Simulation summary

Crystal, Symmetry, System, Theory, Remark, Result
CaCu3Al2Ta2O12, Pn-3, -, r2SCAN meta-GGA, -, formation energy -2.5 eV/atom
CrRh2Se4, C2/m, -, r2SCAN meta-GGA, -, maximum on-site magnetic moment 3.29 μB; magnetization 0.00 T; absolute DOS spin polarization at E_F 0.00 %; energy by which FM order is favored over the best competing order -20 meV per magnetic atom
BaGaC3 (barium gallium carbide), P6/mmm, -, r2SCAN+rVV10, -, cell volume per atom 17 A^3/atom
WReOs2, Cmcm, -, r2SCAN meta-GGA, -, formation energy 0.0 eV/atom
Tm6ZnSb2 (thulium zinc antimonide), P-62m, -, r2SCAN meta-GGA, 4f moments left out, net magnetization 0.6 μB per atom
InSn2I5, Cmcm, -, HSE06 hybrid DFT, -, theoretical E_gap 1.5 eV
SmRu2Si2, I4/mmm, (105) surface, DFT-LDA, -, work function 4.0 eV
Hf3Pb2CN, P2_1/m, -, r2SCAN meta-GGA, -, shear modulus μ 32 GPa; Young's modulus E 83 GPa
BaZr12C9O6, Cmcm, -, r2SCAN meta-GGA, -, net magnetization 0.0 μB per atom
B2S3, P-62c, -, optB86b-vdW, -, net magnetization 0.0 μB per atom
Be2GeSiAs4, Pc, -, HSE06 hybrid DFT, -, "theoretical smallest direct band-gap energy E_g,dir 1.46 eV"
GaAlO2 (gallium aluminum oxide), R-3m, -, r2SCAN meta-GGA, -, formation energy -2.4 eV/atom